Q: What does r²SCAN give for Ni₆Co₅Pt (Pm)?
A: The formation enthalpy is -0.01 eV atom⁻¹.

Q: What does r²SCAN give for a (110)-oriented surface of L21 CeCu₂In (7.0 Å film)?
A: The magnetic moment is 0.16 μB per atom.